Simulation summary

Crystal; Space group; Theory; Result
ordered Mg0.5Hg0.5Se; I-42d, #122; r²SCAN+rVV10; "Wulff-shape surface energy Σγ_hkl A_hkl/ΣA_hkl 0.46 J/m2; fractional area of the dominant set of symmetry-equivalent faces on the Wulff polyhedron 61 %; flatness of the crystal's equilibrium form 1; elongation of the Wulff shape 1.07; particle sphericity from the Wulff construction 0.924; ΔEf (5 nm particle) -0.725 eV atom⁻¹"
Li4Pd2Sn; R-3m, #166; r²SCAN+rVV10; "Wulff-shape surface energy Σγ_hkl A_hkl/ΣA_hkl 0.897 J/m2; flatness of the crystal's equilibrium form 1.16; elongation of the Wulff shape 1; particle sphericity from the Wulff construction 0.96; ΔEf (5 nm particle) -0.310 eV atom⁻¹"